When Pd8SnP2 [C2/m, monoclinic] is calculated with r²SCAN, the E_f is -0.52 eV per atom.
When BaAgAu2Si [P4/mmm] is calculated with r²SCAN, the E_f is -0.39 eV per atom.